Computed values

Compound & Space group & measured & Method & Bulk modulus [GPa] \\
\hline
rhombohedral In$_5$PBi$_2$Sb$_2$ & R3m & - & PBEsol & 42 \\
tetragonal GaP & P4$_2$/mnm & GaP (zincblende, F-43m): bulk modulus 87.4 GPa (EXAFS) & PBEsol & 78 \\
hexagonal Ti$_6$ZnSb$_2$ & P$\bar{6}$2m & - & PBEsol & 125 \\
monoclinic InGa$_2$SbAs$_2$ & Cm & - & PBEsol & 58 \\
cubic Mo$_6$GeSi & Pm$\bar{3}$ & - & PET-MAD-S 1.6 (machine-learned potential) & 211 \\
cubic HfZn$_3$ & Pm$\bar{3}$m & - & HISS & 107 \\
trigonal Mg$_2$Al$_2$S$_2$Se$_3$ & P$\bar{3}$m1 & - & PBEsol+D3(BJ) & 49 \\
LuInN2 & I41/amd & - & PBEsol & 180 \\
RhAl3 & Pm-3n & - & SOGGA11 & 125 \\
tetragonal Ru$_3$ZnGa$_2$ & P4/mmm & - & PBEsol & 220 \\
orthorhombic LuGa$_2$N$_3$ & Imm2 & - & SevenNet-0+D3(BJ) (machine-learned potential) & 150 \\
trigonal BaGaSb & P3m1 & - & r2SCAN & 38 \\
TaCoO3 & R-3 & - & PET-OMat-S (machine-learned potential) & 126 \\
tetragonal TaNb$_6$Pd & I4/mmm & - & PET-MAD-S 1.6 (machine-learned potential) & 143 \\
monoclinic K$_2$AcSbTe$_4$ & P2/m & - & PET-OMat-S (machine-learned potential) & 23 \\
rhombohedral In$_3$GaAlP$_5$ & R3m & - & PET-OMAD-S (machine-learned potential) & 70 \\